Compound & Case & Functional & Remark & E$_{seg}$ at the most stable site vs. the same site type in bulk CoSi$_2$ (negative if bound) [eV] \\
\hline
P at the Si site of the Σ3 (112) symmetric tilt grain boundary about [1$\bar{1}$0] in fluorite CoSi$_2$ & 0.96 solute atoms per nm² & RPBE & not checked against measurements; the solute's site lies off the boundary plane & -0.03 \\